Relaxed structures from a DFT study of an ordered monolayer of the carboxylic acid C9H18O2 (R-COOH → RCOO* + ½ H2, R = octyl) on bare ZrN(100)

They can include metastable forms, forms that only their symmetry keeps from distorting, and reference structures, such as a clean host or a free molecule. Many lattices were held, and may come from another functional. Learned potentials proposed many of the starting structures, and made any amorphous part.

A slab (9 C, 17 H, 8 N, 2 O and 8 Zr atoms), relaxed in rev-vdW-DF2 with the first 8 atoms held:
44
Lattice="4.4883 0.8977 0 -0.8977 4.4883 0 0 0 36" pbc="T T F"
N 0 0 1
Zr 2.244 0.449 1
Zr -0.449 2.244 1
N 1.795 2.693 1
Zr 0 0 3.289
N 2.244 0.449 3.289
N -0.449 2.244 3.289
Zr 1.795 2.693 3.289
Zr 2.241 0.45 5.576
Zr -0.447 2.242 5.573
N 1.797 2.695 5.647
N 3.589 5.382 5.647
N 2.217 0.466 7.836
N -0.423 2.227 7.825
Zr 1.8 2.693 7.916
Zr -0.897 4.484 7.915
O 1.99 3.15 10.049
O 3.228 5.043 10.071
C 2.412 4.222 10.612
H 1.721 0.507 11.692
C 1.81 4.558 11.952
H 3.706 1.959 12.273
H 1.587 3.613 12.477
C 3.48 1.039 12.842
H 3.557 5.086 13.122
H 1.715 1.823 13.809
C 2.683 1.372 14.103
H 3.664 3.249 14.568
H 1.526 4.92 14.63
C 3.397 2.304 15.081
H -0.133 0.949 15.394
H 1.598 3.079 16
C 2.552 2.613 16.317
H 2.269 1.661 16.808
H 3.525 4.473 16.857
C 3.24 3.516 17.339
H -0.299 2.151 17.664
H 1.427 4.282 18.23
C 2.368 3.805 18.562
H 2.072 2.846 19.028
H 4.243 1.173 19.168
C 3.054 4.69 19.603
H -0.518 3.314 19.988
H 2.394 4.891 20.461

A slab (9 C, 17 H, 8 N, 2 O and 8 Zr atoms), relaxed in rev-vdW-DF2 with the first 8 atoms held:
44
Lattice="4.4883 0.8977 0 -0.8977 4.4883 0 0 0 36" pbc="T T F"
N 0 0 1
Zr 2.244 0.449 1
Zr -0.449 2.244 1
N 1.795 2.693 1
Zr 0 0 3.289
N 2.244 0.449 3.289
N -0.449 2.244 3.289
Zr 1.795 2.693 3.289
N 4.487 0.9 5.647
Zr -0.448 2.246 5.573
N 1.798 2.691 5.647
Zr 1.345 4.935 5.576
N -0.432 2.27 7.827
N 1.329 4.91 7.836
Zr 0 0.003 7.917
Zr 1.8 2.694 7.915
O 4.027 1.091 10.051
O 2.138 2.334 10.069
C 2.957 1.517 10.612
H 1.296 4.417 11.701
C 2.619 0.922 11.956
H 0.72 1.91 12.252
H 3.562 0.714 12.489
C 1.636 1.693 12.832
H 2.068 2.672 13.11
H -0.047 4.419 13.805
C 1.294 0.903 14.095
H 3.901 2.785 14.534
H 2.231 0.651 14.632
C 0.352 1.623 15.059
H 0.806 2.584 15.37
H 3.143 5.224 15.982
C 0.03 0.786 16.297
H 0.978 0.493 16.79
H 2.675 2.693 16.831
C 3.623 2.387 17.317
H -0.38 2.427 17.648
H 2.803 0.593 18.196
C 3.309 1.516 18.534
H 4.259 1.186 18.995
H 1.488 2.552 19.151
C 2.449 2.221 19.582
H 2.959 3.114 19.979
H 2.223 1.557 20.432

A slab (9 C, 17 H, 8 N, 2 O and 8 Zr atoms), relaxed in rev-vdW-DF2 with the first 8 atoms held:
44
Lattice="4.4883 0.8977 0 -0.8977 4.4883 0 0 0 36" pbc="T T F"
N 0 0 1
Zr 2.244 0.449 1
Zr -0.449 2.244 1
N 1.795 2.693 1
Zr 0 0 3.289
N 2.244 0.449 3.289
N -0.449 2.244 3.289
Zr 1.795 2.693 3.289
N 4.485 0.9 5.648
Zr -0.448 2.246 5.574
N 1.799 2.691 5.648
Zr 1.344 4.934 5.577
N -0.433 2.269 7.827
N 1.328 4.909 7.837
Zr 0 0.004 7.918
Zr 1.798 2.693 7.916
O 4.023 1.084 10.051
O 2.131 2.323 10.068
C 2.943 1.495 10.606
H 1.233 4.382 11.637
C 2.582 0.866 11.926
H 0.701 1.879 12.256
H 2.618 5.102 12.456
C 1.617 1.634 12.823
H 2.068 2.599 13.12
H -0.097 4.357 13.767
C 1.272 0.823 14.072
H 2.209 0.537 14.591
H 3.907 2.737 14.56
C 0.36 1.543 15.065
H 0.84 2.487 15.388
H 3.133 5.138 15.961
C 0.037 0.687 16.289
H 0.985 0.37 16.769
H 2.703 2.613 16.852
C 3.648 2.283 17.327
H -0.339 2.311 17.671
H 1.921 4.97 18.182
C 3.326 1.4 18.533
H 4.271 1.06 18.997
H 1.512 2.449 19.143
C 2.462 2.099 19.582
H 2.979 2.98 19.997
H 2.216 1.428 20.419

A slab (18 C, 34 H, 20 N, 4 O and 20 Zr atoms), relaxed in rev-vdW-DF2 with the first 20 atoms held:
96
Lattice="-3.5906 6.2836 0 -6.2836 -3.5906 0 0 0 36" pbc="T T F"
Zr -6.732 -1.347 1
N -4.488 -0.898 1
Zr -2.244 -0.449 1
N 0 0 1
N -7.181 0.898 1
Zr -4.937 1.346 1
N -2.693 1.795 1
Zr -7.63 3.142 1
N -5.386 3.591 1
Zr -3.142 4.04 1
N -6.732 -1.347 3.289
Zr -4.488 -0.898 3.289
N -2.244 -0.449 3.289
Zr 0 0 3.289
Zr -7.181 0.898 3.289
N -4.937 1.346 3.289
Zr -2.693 1.795 3.289
N -7.63 3.142 3.289
Zr -5.386 3.591 3.289
N -3.142 4.04 3.289
Zr -6.735 -1.347 5.589
N -4.487 -0.899 5.634
Zr -2.238 -0.429 5.573
N -7.179 0.9 5.642
Zr -4.941 1.329 5.574
Zr -7.647 3.145 5.571
N -5.385 3.591 5.621
Zr -3.124 4.034 5.574
N -3.592 6.281 5.641
N -2.696 1.797 5.651
N -2.215 -0.458 7.838
N -4.966 1.363 7.837
N -7.614 3.168 7.838
Zr -5.385 3.594 7.76
N -3.156 4.012 7.839
N -6.735 -1.349 7.909
Zr -4.483 -0.892 7.895
Zr -7.192 0.905 7.91
Zr -2.7 1.78 7.926
Zr -9.861 2.692 7.91
O -4.215 -0.499 10.025
O -7.587 1.155 10.081
O -3.103 1.467 10.119
O -9.511 2.348 10.061
C -3.8 0.535 10.65
C -8.624 1.643 10.652
H -5.98 -0.527 11.835
H -4.465 4.006 11.784
C -4.206 0.658 12.105
C -8.831 1.348 12.12
H -4.686 1.649 12.219
H -4.572 5.681 12.342
H -8.235 0.455 12.371
H -4.62 -1.428 12.5
C -4.02 4.736 12.489
C -5.148 -0.458 12.558
H -3.286 0.702 12.719
H -8.407 2.193 12.699
H -6.102 3.283 13.546
H -7.482 -1.442 13.574
C -4.192 4.225 13.918
C -5.713 -0.26 13.963
H -6.231 0.718 14.019
H -3.609 3.291 14.042
H -2.633 -1.38 14.246
H -6.165 -2.345 14.331
C -5.648 3.959 14.299
C -6.693 -1.371 14.35
H -3.752 4.954 14.628
H -4.893 -0.215 14.706
H -2.842 1.257 15.321
H -7.699 2.375 15.316
C -7.343 -1.172 15.719
H -7.866 -0.196 15.737
H -5.214 2.404 15.736
C -5.8 3.342 15.689
H -4.247 -2.297 16.034
H -1.526 0.333 16.058
C -2.045 1.311 16.09
C -7.25 3.049 16.073
H -5.352 4.019 16.443
H -6.555 -1.11 16.496
H -4.464 0.287 17.099
H -3.049 5.061 17.105
H -6.823 1.473 17.49
C -2.686 1.498 17.466
C -7.398 2.417 17.458
H -3.222 2.464 17.489
C -3.646 0.367 17.834
C -8.855 2.147 17.834
H -5.848 -3.201 17.85
H -3.123 -0.604 17.854
H -1.889 1.573 18.229
H -6.936 3.082 18.212
H -4.102 0.524 18.824
H -8.941 1.679 18.828

A slab (18 C, 34 H, 20 N, 4 O and 20 Zr atoms), relaxed in rev-vdW-DF2 with the first 20 atoms held:
96
Lattice="0 11.6696 0 -4.4883 -0.8977 0 0 0 36" pbc="T T F"
Zr -2.244 -0.449 1
N 0 0 1
N -2.693 1.795 1
Zr -0.449 2.244 1
Zr -3.142 4.04 1
N -0.898 4.488 1
N -3.591 6.284 1
Zr -1.346 6.732 1
Zr -4.04 8.528 1
N -1.795 8.977 1
N -2.244 -0.449 3.289
Zr 0 0 3.289
Zr -2.693 1.795 3.289
N -0.449 2.244 3.289
N -3.142 4.04 3.289
Zr -0.898 4.488 3.289
Zr -3.591 6.284 3.289
N -1.346 6.732 3.289
N -4.04 8.528 3.289
Zr -1.795 8.977 3.289
N -4.484 -0.893 5.645
Zr -2.243 -0.433 5.565
N -2.701 1.798 5.641
Zr -0.458 2.246 5.575
Zr -3.148 4.034 5.575
N -0.902 4.483 5.644
N -3.586 6.282 5.64
Zr -1.338 6.72 5.563
Zr -4.034 8.53 5.584
N -1.79 8.978 5.615
N -0.486 2.253 7.832
N -3.169 4.019 7.832
N -1.321 6.753 7.825
Zr -1.782 8.979 7.774
N -2.214 11.21 7.829
Zr -2.707 1.787 7.901
Zr -0.915 4.49 7.908
Zr -3.583 6.285 7.9
N -4.026 8.533 7.901
Zr -4.48 10.772 7.912
O -3.004 1.393 10.036
O -4.216 -0.515 10.086
O -1.278 4.816 10.062
O -3.13 6.121 10.062
C -2.121 5.583 10.64
C -3.63 0.47 10.655
H -0.787 7.735 11.551
H -2.483 8.023 12.013
C -1.885 5.936 12.088
C -3.658 0.544 12.169
H -2.356 2.256 12.287
H -4.069 2.654 12.32
C -1.579 7.435 12.264
H -2.924 -0.203 12.534
H -0.159 1.087 12.511
H -1.046 5.33 12.465
C -3.325 1.933 12.709
H -2.788 5.676 12.668
H -0.293 9.692 13.23
C -1.122 7.737 13.691
H -0.167 7.208 13.88
H -1.916 9.736 13.94
C -0.936 9.223 14.001
C -3.267 2.008 14.234
H -1.963 3.723 14.205
H -3.675 4.125 14.367
H -1.848 7.308 14.409
H -2.519 1.283 14.611
H -4.239 1.704 14.672
C -2.898 3.413 14.711
H -4.174 10.591 15.061
H -3.802 8.099 15.41
C -0.328 9.443 15.388
C -0.241 10.905 15.822
H -1.26 11.339 15.856
H -1.408 5.28 16.042
H -0.921 8.881 16.136
C -2.713 3.566 16.219
H -3.111 5.691 16.278
H -1.934 2.861 16.567
C -2.317 4.991 16.607
H -3.644 3.282 16.746
H -3.482 0.601 16.947
H -3.03 9.778 17.135
C -4.059 10.18 17.187
C -4.02 -0.039 17.665
H -0.552 1.266 17.772
H -0.763 6.933 17.898
H -0.104 10.455 17.93
C -2.059 5.19 18.1
H -2.477 7.33 18.158
H -1.257 4.5 18.425
C -1.674 6.629 18.441
H -3.518 0.054 18.64
H -2.962 4.9 18.669
H -1.481 6.758 19.517

A slab (18 C, 34 H, 20 N, 4 O and 20 Zr atoms), relaxed in rev-vdW-DF2 with the first 20 atoms held:
96
Lattice="-3.5906 6.2836 0 -6.2836 -3.5906 0 0 0 36" pbc="T T F"
Zr -6.732 -1.347 1
N -4.488 -0.898 1
Zr -2.244 -0.449 1
N 0 0 1
N -7.181 0.898 1
Zr -4.937 1.346 1
N -2.693 1.795 1
Zr -7.63 3.142 1
N -5.386 3.591 1
Zr -3.142 4.04 1
N -6.732 -1.347 3.289
Zr -4.488 -0.898 3.289
N -2.244 -0.449 3.289
Zr 0 0 3.289
Zr -7.181 0.898 3.289
N -4.937 1.346 3.289
Zr -2.693 1.795 3.289
N -7.63 3.142 3.289
Zr -5.386 3.591 3.289
N -3.142 4.04 3.289
Zr -6.735 -1.363 5.572
N -4.49 -0.896 5.646
Zr -2.246 -0.452 5.589
N -7.182 0.898 5.62
Zr -4.92 1.342 5.576
N -2.691 1.796 5.634
Zr -7.625 3.161 5.575
N -5.388 3.588 5.649
Zr -3.161 4.044 5.571
N -3.589 6.281 5.634
N -6.759 -1.328 7.835
Zr -7.183 0.9 7.759
N -4.952 1.318 7.842
N -7.603 3.13 7.845
N -3.13 4.067 7.837
Zr -6.284 -3.581 7.9
Zr -4.497 -0.912 7.919
N -2.246 -0.454 7.911
Zr -2.699 1.801 7.896
Zr -5.37 3.585 7.926
O -6.012 -3.202 10.034
O -3.071 2.07 10.041
O -4.822 -1.274 10.112
O -5.022 3.215 10.103
C -5.418 -2.26 10.665
C -4.101 2.517 10.651
H -7.945 2.013 11.788
H -2.862 0.52 11.944
C -4.265 2.14 12.109
C -5.405 -2.407 12.167
H -5.213 1.571 12.163
H -6.42 -2.712 12.471
H -5.159 -1.447 12.646
C -7.991 2.779 12.584
C -3.12 1.305 12.677
H -4.442 3.064 12.691
H -6.982 3.221 12.652
H -2.216 1.935 12.782
H -7.076 0.398 13.532
H -2.104 -0.992 13.678
H -3.06 5.167 13.753
H -4.412 0.087 13.903
C -8.373 2.091 13.894
C -3.465 0.649 14.014
C -7.325 1.084 14.367
C -2.379 -0.309 14.507
H -6.387 1.619 14.612
H -1.461 0.26 14.75
H -8.54 2.847 14.685
H -3.663 1.418 14.785
H -6.38 -1.368 15.258
H -2.395 3.273 15.304
H -5.004 3.528 15.374
H -3.719 -1.71 15.454
C -7.772 0.257 15.572
C -2.808 -1.139 15.716
C -6.694 -0.698 16.083
C -5.324 4.179 16.212
H -5.793 -0.118 16.362
H -8.077 0.935 16.394
H -3.104 -0.466 16.545
H -4.425 4.749 16.513
H -5.701 -3.156 17.006
H -1.746 1.456 16.989
H -4.338 1.702 17.097
H -6.668 2.717 17.063
C -7.142 -1.541 17.276
C -5.788 3.306 17.379
C -6.046 -2.469 17.797
C -4.698 2.369 17.897
H -5.169 -1.895 18.138
H -7.477 -0.868 18.089
H -6.139 3.958 18.201
H -3.829 2.938 18.267
H -6.398 -3.083 18.642
H -5.063 1.736 18.721

A slab (9 C, 17 H, 12 N, 2 O and 12 Zr atoms), relaxed in rev-vdW-DF2 with the first 12 atoms held:
52
Lattice="-3.5906 6.2836 0 -4.4883 -0.8977 0 0 0 36" pbc="T T F"
Zr -2.244 -0.449 1
N 0 0 1
Zr -4.937 1.347 1
N -2.693 1.795 1
N -5.386 3.591 1
Zr -3.142 4.04 1
N -2.244 -0.449 3.289
Zr 0 0 3.289
N -4.937 1.347 3.289
Zr -2.693 1.795 3.289
Zr -5.386 3.591 3.289
N -3.142 4.04 3.289
N 0 0 5.617
Zr -4.936 1.361 5.562
N -2.689 1.794 5.639
N -5.39 3.591 5.645
Zr -3.143 4.025 5.562
Zr -5.835 5.833 5.582
Zr -0.001 -0.001 7.779
N -4.907 1.336 7.828
N -3.17 4.05 7.831
Zr -2.688 1.798 7.901
Zr -5.395 3.591 7.91
N -5.836 5.834 7.91
O -2.337 2.137 10.056
O -5.611 3.15 10.075
C -6.092 2.111 10.641
H -3.892 0.798 11.524
H -0.815 0.631 11.724
C -5.717 1.832 12.076
C -4.782 0.61 12.152
H -5.225 2.722 12.499
H -2.15 2.527 12.653
H -6.11 5.553 13.064
H -7.503 4.49 13.299
C -4.348 0.309 13.586
C -7 5.391 13.704
H -3.848 1.201 14.011
H -0.756 1.035 14.214
H -4.728 4.078 14.654
H -6.12 3.021 14.924
C -6.557 5.13 15.145
C -5.618 3.934 15.3
H -2.469 -0.247 15.542
H -7.452 4.975 15.779
H -3.337 2.604 16.252
H -4.742 1.564 16.574
C -5.161 3.7 16.741
C -4.235 2.492 16.885
H -4.651 4.609 17.111
H -6.05 3.565 17.385
H -3.897 2.358 17.924

A slab (9 C, 17 H, 12 N, 2 O and 12 Zr atoms), relaxed in rev-vdW-DF2 with the first 12 atoms held:
52
Lattice="-3.5906 6.2836 0 -4.4883 -0.8977 0 0 0 36" pbc="T T F"
Zr -2.244 -0.449 1
N 0 0 1
Zr -4.937 1.347 1
N -2.693 1.795 1
N -5.386 3.591 1
Zr -3.142 4.04 1
N -2.244 -0.449 3.289
Zr 0 0 3.289
N -4.937 1.347 3.289
Zr -2.693 1.795 3.289
Zr -5.386 3.591 3.289
N -3.142 4.04 3.289
Zr -2.245 -0.447 5.583
Zr -4.943 1.358 5.563
N -2.697 1.793 5.645
N -5.383 3.593 5.638
Zr -3.135 4.025 5.561
N -3.591 6.282 5.617
Zr -0.001 0.001 7.78
N -4.957 1.326 7.833
N -3.119 4.059 7.825
N -2.247 -0.448 7.912
Zr -2.702 1.791 7.913
Zr -5.382 3.588 7.899
O -4.927 3.407 10.048
O -3.057 2.13 10.083
C -3.906 2.907 10.638
H -4.341 5.331 11.607
H -7.064 4.252 11.73
C -3.7 3.322 12.075
C -3.536 4.848 12.191
H -2.831 2.79 12.494
H -4.599 3.016 12.642
H -0.704 1.033 13.122
H -3.45 0.032 13.416
C -3.614 5.332 13.638
C -4.432 -0.329 13.782
H -4.569 4.981 14.077
H -2.812 4.859 14.24
H -5.419 2.1 14.727
H -3.68 2.065 15.05
C -4.656 0.138 15.222
C -4.651 1.656 15.392
H -1.137 0.635 15.583
H -3.882 -0.306 15.878
H -5.684 4.095 16.35
H -3.939 4.058 16.685
C -4.914 2.11 16.829
C -4.91 3.631 16.985
H -5.886 1.702 17.164
H -4.151 1.665 17.494
H -5.104 3.935 18.025

A slab (9 C, 17 H, 12 N, 2 O and 12 Zr atoms), relaxed in rev-vdW-DF2 with the first 12 atoms held:
52
Lattice="-3.5906 6.2836 0 -4.4883 -0.8977 0 0 0 36" pbc="T T F"
Zr -2.244 -0.449 1
N 0 0 1
Zr -4.937 1.347 1
N -2.693 1.795 1
N -5.386 3.591 1
Zr -3.142 4.04 1
N -2.244 -0.449 3.289
Zr 0 0 3.289
N -4.937 1.347 3.289
Zr -2.693 1.795 3.289
Zr -5.386 3.591 3.289
N -3.142 4.04 3.289
Zr -2.244 -0.446 5.582
N 0 0 5.617
Zr -4.937 1.361 5.562
N -2.69 1.796 5.645
N -5.39 3.593 5.641
Zr -3.143 4.025 5.561
Zr -4.488 -0.895 7.778
N -4.912 1.337 7.83
N -3.173 4.051 7.823
N -2.244 -0.446 7.909
Zr -2.685 1.795 7.912
Zr -5.39 3.588 7.902
O -2.505 2.256 10.075
O -5.761 3.255 10.055
C -2.056 3.317 10.627
H -3.895 5.212 11.491
H -6.72 4.875 11.765
C -2.493 3.647 12.035
C -3.011 5.089 12.147
H -3.253 2.917 12.355
H -6.099 2.633 12.693
H -0.974 0.943 13.125
H -3.737 0.371 13.351
C -3.369 5.474 13.582
C -4.586 -0.221 13.749
H -4.224 4.865 13.936
H -7.005 4.321 14.243
H -5.891 2.035 14.852
H -4.134 2.209 14.983
C -4.836 0.176 15.206
C -5.007 1.68 15.416
H -1.242 0.542 15.588
H -3.986 -0.176 15.823
H -6.163 3.991 16.56
H -4.393 4.115 16.674
C -5.156 2.081 16.884
C -5.275 3.593 17.08
H -1.555 2.475 17.312
H -4.285 1.701 17.451
H -5.364 3.86 18.144
